{"compound": "Co/Si-terminated CoSi(100) with adsorbed O2", "method": "RPBE//rev-vdW-DF2", "remark": "the same calculation in rev-vdW-DF2 missed its lab check; some starts fell apart, so it may be short-lived", "surface binding energy of the adsorbate, Eb (negative if bound) [eV]": -1.68, "ΔE_form (ref. H2O(g) and H2(g)) [eV]": 3.04}
{"compound": "loss of Cl⁻ from SiHFClI on gas-phase electron attachment to leave neutral SiHFI", "method": "ωB97M-V//ωB97X-D3(BJ)", "remark": "not checked against measurements", "minimum energy thermochemically required for the reaction at 0 K [eV]": 1.22}
{"compound": "isolated W atom on defective free-standing ML 1H-MoS2 (one V_S, upper S sublayer)", "system": "transition-state structure for through-plane migration across the sheet", "method": "r²SCAN+rVV10", "z (mid-plane of the sheet = 0) [angstrom]": 0.29, "net Bader charge of W [e]": 0.98, "Hirshfeld moment on W [Bohr magnetons]": 0.04, "total spin magnetic moment [Bohr magnetons]": 0, "nearest-neighbour W–S distance [angstrom]": 2.32, "nearest-neighbour W–Mo distance [angstrom]": 2.39}
{"compound": "a-InGaO (In:Ga = 1:5)", "system": "In atom (neighbours O at 2.12, 2.14, 2.17, 2.24 and 2.45 Å; nearest metal Ga at 3.09 Å; 2.21 Å from the defect) with the most spin in its sphere at an O vacancy (charge +1; the missing O was bonded to 2 In and 2 Ga; nearest metals Ga at 2.1 Å, In at 2.2 Å, In at 2.2 Å, Ga at 2.6 Å and Ga at 3.1 Å)", "method": "LAK on r²SCAN geometries", "remark": "not checked against measurements; a learned potential made the glass; the isotropic part lacks core polarization; this form is never the stable one in HSE06", "¹¹⁵In hyperfine tensor average (Axx + Ayy + Azz)/3 [MHz]": 1850, "¹¹⁵In HFCC (smallest-magnitude principal component) [MHz]": 1805, "principal value of A(¹¹⁵In) with the second-largest magnitude [MHz]": 1808, "principal value of A(¹¹⁵In) with the largest magnitude [MHz]": 1936}
{"compound": "the gas-phase ligand exchange TaCl5 + Al(CH3)3 → Ta(CH3)Cl4 + Al(CH3)2Cl", "method": "ωB97X-D3(BJ)", "Ta-C distance (new bond, first product) [angstrom]": 2.13, "Mayer bond order (MBO) of the newly formed Ta–C bond in the first product": 1.11, "Hirshfeld stockholder charge on the first product's tantalum atom [e]": 0.63, "length of the newly formed Al–Cl bond in the second product [angstrom]": 2.11, "Al–Cl Mayer bond order in the second product (new bond)": 1.14, "Hirshfeld charge of the aluminum atom in the second product [e]": 0.58}
{"compound": "anatase TiO2 with 2 In for Ti and 2 interstitial Li in 8 formula units", "system": "lowest arrangement found, stress-free, space group P1, the ideal anatase cell's axes a ≤ b, single domain at 0 K and fixed strain", "method": "PBEsol", "remark": "the same calculation in r2SCAN+rVV10 missed its lab check", "mean static relative permittivity": 27.9, "a-axis static dielectric constant": 39.0, "εb(0)": 23.7, "total (ionic + electronic) dielectric constant in the c direction": 20.9}
{"compound": "isolated TiO2(001) slab of 6 cation layers cleaved from bulk anatase (I41/amd)", "system": "clean film held at -2% biaxial lattice strain", "method": "r²SCAN+rVV10", "remark": "not checked against measurements; the k-mesh can miss a band edge", "EA (bulk band edge, mean of both faces) [eV]": 4.64}
{"compound": "the reaction CH2C* → CHC* + H* on Si-terminated Mo3Si(110)", "method": "optB88-vdW//rev-vdW-DF2", "remark": "not checked against measurements", "ΔEr (each adsorbed species calculated separately) [eV]": 0.68}
{"compound": "180° domain wall on the (11-20) plane in wurtzite ZnO", "system": "{11-20} inversion domain boundary, biaxially strained by -4% in the plane normal to [0001]", "method": "LDA on r²SCAN+rVV10 geometries", "remark": "not checked against measurements", "domain wall energy per unit area [mJ/m²]": 279.5, "Peierls barrier of the domain wall per unit area [mJ/m²]": 244.0}
{"compound": "amorphous SiO2 with a methylated surface, used as a model of SiOCH, having 2.8 Si-CH3 and 1.4 OH per square nanometer", "system": "reaction [C10H22Si]H* + RuO4 → [C10H22Si]ORuO2(OH)* at a full inhibitor layer of (dimethylamino)dimethyl(octyl)silane (bound by SiMe2(nOct)(NMe2) + H* → SiC10H23* + C2H7N; 0.7 per nm²), 1.45 nm² slab cell, gas phase at 10 Pa", "method": "transition-state theory on rev-vdW-DF2//r²SCAN+rVV10", "remark": "not checked against measurements; one patch of a glass that a learned potential made; the product can fall back, so it assumes a further step that takes 1 s; the slab may have a lower form; with estimated vibrations", "log10(r_net / s⁻¹) per site at 150 °C, competing reactions neglected": -6.8, "log10(r_net / s⁻¹) per site at 250 °C, competing reactions neglected": -7.9, "log10(r_net / s⁻¹) per site at 350 °C, competing reactions neglected": -8.7}
{"compound": "reaction Ir(acac)(CO)* → Ir(acac)* + CO* on Ir(211)", "system": "acac: acetylacetonate", "method": "harmonic transition-state theory on optB88-vdW//rev-vdW-DF2", "remark": "the same calculation in rev-vdW-DF2 missed its lab check on barriers", "log10 kf(200 °C) in s⁻¹": 11.3, "log10 kf(300 °C) in s⁻¹": 11.6, "log10 kf(400 °C) in s⁻¹": 11.8, "log10(k_rev/s⁻¹) at 300 °C, per site at unit coverages": 8.7}
{"compound": "the gas-phase reaction ScCp2(SiH3) → ScCp2 + SiH3", "method": "ωB97M-V//PBE0-D3(BJ)", "remark": "not checked against measurements", "BDE_298 [kJ mol⁻¹]": 241.6, "Gibbs free energy change of the reaction at 298 K and 1 bar [kJ mol⁻¹]": 196, "Gibbs free energy change of the reaction at 500 K and 1 bar [kJ mol⁻¹]": 164, "Gibbs free energy change of the reaction at 700 K and 1 bar [kJ mol⁻¹]": 133}
{"compound": "gas-phase dissociation GeCpCl3 → GeCpCl2 + Cl", "method": "B2GP-PLYP-D3(BJ)//ωB97X-D3(BJ)", "remark": "not checked against measurements", "D_0 [eV]": 3.94}
{"compound": "clean molybdenum (110) surface", "system": "bis(ethylbenzene)molybdenum adsorbed on a full inhibitor layer of butylphosphonic acid (bound by BuPO3H2 → PC4H10O3* + ½ H2; 5.9 per nm²), A = 1.54 nm² per cell", "method": "transition-state theory on optB88-vdW//r²SCAN+rVV10", "remark": "not checked against measurements; with estimated vibrations", "lg(k_des/s⁻¹), molecular desorption, T = 150 °C": 11.5, "lg(k_des/s⁻¹), molecular desorption, T = 250 °C": 12.8}
{"compound": "monoclinic HfO2(-111) ALD starting surface with 2.3 terminal hydroxyls and 2.3 bridging hydroxyls (OH) per nm²", "system": "reaction O-Hf(NMe2)3* + H2O → O-Hf(NMe2)2(OH)* + HNMe2 (co-reactant's ligand exchange; following O-H* + Hf(NMe2)4 → O-Hf(NMe2)3* + HNMe2; the grafted Hf is bonded to two O of the surface), A = 1.31 nm² per surface cell", "method": "transition-state theory on HSE06-D3(BJ)//r²SCAN+rVV10", "remark": "r2SCAN+rVV10 missed its lab check on barriers; the barrier may be largely the molecule's release from another site", "log rate (base 10, s⁻¹ per free site) with the gas at 1 Torr as the initial state, at 300 °C": 0.1, "log rate (base 10, s⁻¹ per free site) with the gas at 1 Torr as the initial state, at 400 °C": 0.4, "common logarithm of the rate constant in s⁻¹ for the adsorbed reactant to cross the barrier at 100 °C": -5.5, "common logarithm of the rate constant in s⁻¹ for the adsorbed reactant to cross the barrier at 200 °C": -1.6, "common logarithm of the rate constant in s⁻¹ for the adsorbed reactant to cross the barrier at 300 °C": 1.0, "common logarithm of the rate constant in s⁻¹ for the adsorbed reactant to cross the barrier at 400 °C": 2.8}
{"compound": "HNMe2 adsorbed on bare MgO(100)", "system": "undissociated, 0.71 molecules/nm²", "method": "r²SCAN+rVV10", "surface distortion energy [eV]": 0.10, "adsorbate distortion energy [eV]": 0.01, "interaction energy between the deformed adsorbate and the deformed surface [eV]": -0.96, "nonlocal vdW term of the adsorption energy [eV]": -0.23}
{"compound": "the gas-phase dissociative ionization e⁻ + TaCl5(C2H4) → TaCl5 + C2H4⁺ + 2 e⁻", "method": "B2GP-PLYP-D3(BJ)//ωB97X-D3(BJ)", "remark": "not checked against measurements", "minimum energy thermochemically required for the reaction at 0 K [eV]": 10.63}
{"compound": "amorphous InGaZnO4 of low density (4.75 g/cm³)", "system": "Zn atom (bonded to 4 O; 3.88 Å from the defect) at an O vacancy (charge +2; the missing O was bonded to 2 In and 1 Ga; nearest metals In at 2.1 Å, In at 2.3 Å, Ga at 2.7 Å, Ga at 3.3 Å and Ga at 3.9 Å)", "method": "r²SCAN", "remark": "such values missed their lab check; a learned potential made the glass", "C_Q (e²qQ/h) of ⁶⁷Zn [MHz]": -25.7, "ηQ": 0.76}
{"compound": "C at the coincidence interface of Ru(0001) with Si-terminated 3C-SiC(111)", "system": "one solute atom per 0.76 nm², matched at 4:3 surface cells, rotated by 30°, SiC strained by 1.4% and 1.4%", "method": "PBEsol", "remark": "the same calculation in r2SCAN missed its lab check; an idealized interface, with no sites tried inside the SiC; includes a transfer of charge that parted faces wouldn't have", "Rice-Wang strengthening energy per solute atom (positive = strengthening, negative = embrittling), solute remaining on the SiC surface [eV]": -0.62}
{"compound": "reaction Rh(acac)(cod)(g) + 11/4 chd(g) → Rh(s) + 55/12 C6H6(g) + 2 CO(g) + 27/4 H2(g)", "system": "acac: acetylacetonate, chd: 1,3-cyclohexadiene, cod: 1,5-cyclooctadiene", "method": "ωB97M-V with measured sublimation enthalpies", "remark": "this method missed its lab check", "ΔH_298K for the reaction [eV]": 1.29}
{"compound": "wurtzite-type AlN with magnesium substituted on 25% and tantalum on 12.5% of the cation sites", "system": "(0001) layer, -2% biaxial strain, one quasi-random Al30Mg12Ta6N48 structure, lowest polarization-inversion path found with no constraint on the path, 48 formula units", "method": "PBEsol", "remark": "not checked against measurements", "polarization switching barrier [meV per formula unit]": 64.0}
{"compound": "AlMe2(OiPr) adsorbed on a free monolayer of MoS2", "system": "undissociated, 0.72 molecules/nm²", "method": "RPBE-D3//r²SCAN+rVV10", "remark": "not checked against measurements; counts from the monomer, though the vapour can be largely dimers", "adsorption energy, negative when adsorption is favourable [eV]": -0.72}
{"compound": "non-crystalline SiCN hydrogenated to 39 at.% H (cell formula Si36N22C28H54)", "system": "reaction Si-N + HF → Si-F + H-N of one molecule with one Si-N bond, lowest identified by screening such bonds", "method": "PBE0-D3(BJ) on r²SCAN+rVV10 geometries", "remark": "the same calculation in r2SCAN+rVV10 missed its lab check on reaction energies; the glass is a bond-switching model", "reaction energy relative to the gas-phase molecule and the pristine glass (negative = exothermic) [eV]": -2.08}
{"compound": "initially unpassivated AlN(10-10) with hydrogen adsorbed to an areal density of 19.4 atoms/nm²", "system": "reaction 1/2 H2(g) → H(surface), surface area of 0.93 nm² per cell", "method": "r²SCAN+rVV10", "remark": "not checked against measurements; a rebuilt layer, which a real surface needn't reach", "mean reaction energy between zero coverage and this coverage [eV]": -0.40, "avg. reaction energy, initial coverage 13.0 nm⁻², final coverage as stated [eV]": 0.50}
{"compound": "β-Si3N4(0001) surface with 6.0 NH2 and 6.0 NH groups per nm²", "system": "Hf atom (in C4H15HfN4; bonded to 3 N, and to 2 N of the surface) of the adsorbed product of the step N-Hf(NMe2)3* + N2H4 → N-Hf(NMe2)2(NHNH2)* + HNMe2 (earlier: Hf(NMe2)4 binds at N-H and loses NMe2 as HNMe2), adsorption density 0.67 nm⁻²", "method": "PBEsol ΔSCF on r²SCAN+rVV10 geometries", "remark": "its lab check passed, but had no case like this; its calibration, in a metal, may not carry over; the product may have lower forms; less sure for a transition metal in a compound", "Hf 4f7/2 BE (vs. E_vac of the adsorbate-free surface, one-point calibration to experiment) [eV]": 18.76}
{"compound": "gas-phase reaction BCl2(OSiH3) → BCl(OSiH3) + Cl", "method": "r²SCAN-D4//PBE0-D3(BJ)", "remark": "not checked against measurements", "BDE_298 [kJ mol⁻¹]": 488.3}
{"compound": "parallel-stacked bilayer WSe2 in AbA AbA registry", "system": "vertical pressure Pz = 2 GPa, site labels in bottom-up order, uppercase anions", "method": "HSE06-D3(BJ) on r²SCAN+rVV10 geometries", "remark": "not checked against measurements; sensitive to the layer spacing, which this method didn't relax", "generalized stacking fault energy (enthalpy) relative to AbA BcB [meV per unit cell]": 210.91}
{"compound": "reaction CCCCC* → CCCC* + C* on Al-terminated θ-CuAl2(001)", "method": "harmonic transition-state theory on RPBE//rev-vdW-DF2", "remark": "the surface itself rearranges", "log10 kf(200 °C) in s⁻¹": -7.2, "log10 kf(300 °C) in s⁻¹": -3.7, "log10 kf(400 °C) in s⁻¹": -1.3, "log10(k_rev/s⁻¹) at 300 °C, per site at unit coverages": 0.8}
{"compound": "Si(100)-(2×1), with one H on each dimer atom", "system": "band of the rock of CH3 bonded to Si (mixed with the antisymmetric Si-C stretch of CH3 bonded to Si; the 3rd highest in wavenumber of 3 such; 3 modes per cell) at the reacting site after the step Si-H* + SiMe3Cl → Si-SiMe3* + HCl, 1.2 nm² cell", "method": "PBEsol", "remark": "the product may have lower forms", "intensity-weighted band center in the harmonic approximation [cm^-1]": 668}
{"compound": "CHNH2* → CHNH* + H* on the Si-terminated NiSi2(111) surface", "method": "rev-vdW-DF2", "remark": "not checked against measurements", "ΔEr (each adsorbed species calculated separately) [eV]": -0.06}
{"compound": "amorphous 2:2:1 indium-gallium-zinc oxide", "system": "Ga atom (bonded to 4 O; 3.87 Å from the defect) at interstitial H (charge -1; as H on metal; nearest metals Ga at 1.6 Å, Ga at 2.4 Å, Zn at 2.5 Å, Zn at 3.0 Å and In at 3.5 Å)", "method": "r²SCAN", "remark": "such values missed their lab check; a learned potential made the glass; usually not the lowest form at this charge; includes a lasting rearrangement of the glass", "nuclear quadrupole coupling constant C_Q of ⁷¹Ga [MHz]": -26.1, "ηQ": 0.62}
{"compound": "single adatom of Mo on W(110) with one quarter of its top-layer sites taken by Au", "method": "transition-state theory on RPBE with r²SCAN+rVV10's prefactor", "remark": "not checked against measurements; the added element's arrangement is assumed", "k_hop per path along the easiest direction (T = 25 °C) [s⁻¹]": 2.9e-17, "k_hop per path along the easiest direction (T = 100 °C) [s⁻¹]": 2.3e-11, "k_hop per path along the easiest direction (T = 250 °C) [s⁻¹]": 0.00012, "k_hop per path along the easiest direction (T = 400 °C) [s⁻¹]": 0.60}